Calculated properties

[r2SCAN+U] Pb2Mo(PO4)(P2O7) (P21/c): mean net atomic charge of Pb from Bader analysis = 1.56 e, mean net atomic charge of Mo from Bader analysis = 2.10 e, mean net atomic charge of P from Bader analysis = 3.87 e, mean net atomic charge of O from Bader analysis = -1.53 e
[r2SCAN with spin–orbit coupling] AcLi2KSb2 (P-3m1): r2SCAN-calculated gap including spin-orbit effects = 0.86 eV